Calculations on W2Ti2Si3Ge (Pmm2) (+2% biaxial strain in the (010) plane, other dimensions held) with revPBE yield a mean density of states in a window of roughly ±0.2 eV centred on EF of 0.459 states/eV per atom, an elastic strain energy of 11.91 meV per atom and a mean in-plane normal stress in the tension-positive convention of 5.963 GPa.
Calculations on ordered AuCl0.75Br0.25 (P4/mmm, tetragonal) with SevenNet-0 (machine-learned potential) yield a formation energy per atom of 0.17 eV atom⁻¹.